Simulation summary

Q: What does transition-state theory on ωB97M-V//r2SCAN+rVV10 give for the reaction O-[C3H9Si]* + Ta(NtBu)(NMe2)3 → O-Ta(NtBu)(NMe2)2* + [C3H9Si]NMe2 (Ta(NtBu)(NMe2)3 = (tert-butylimido)tris(dimethylamido)tantalum) at a full inhibitor layer of (dimethylamino)trimethylsilane (bound by SiMe3(NMe2) + H* → SiC3H9* + C2H7N; 0.7 per nm²) on model SiOCH: methylated a-SiO2, 2.8 Si-CH3 nm⁻², 1.4 OH nm⁻² (cell footprint 1.45 nm², gas pressure set to 10 Pa) (remark: not checked against measurements; from a constrained structure, not a true saddle; one patch of a glass that a learned potential made; the slab may have a lower form; with estimated vibrations)?
A: The decadic logarithm of the rate coefficient in s⁻¹ for reaction out of the adsorbed state at 250 °C is -3.2.

Task: estimate the transition-state theory on ωB97M-V//r2SCAN+rVV10 result for the reaction N-H* + Hf(MeCp)2Me2 → N-Hf(MeCp)2Me* + CH4 (Hf(MeCp)2Me2 = dimethylbis(methylcyclopentadienyl)hafnium) at a full inhibitor layer of acetic acid (bound by AcOH + NH2* → C2H3O2* + NH3; 4.3 per nm²) on amorphous Si3N4 surface with 4.3 NH2 nm⁻² and 4.3 NH nm⁻² (cell footprint 1.16 nm², gas pressure set to 10 Pa) (remark: not checked against measurements; its edge-sharing tetrahedra may be unusually reactive; one patch of a glass that a learned potential made; the slab has a lower form; with estimated vibrations).
Answer: decadic logarithm of the rate coefficient in s⁻¹ for reaction out of the adsorbed state at 250 °C -13.4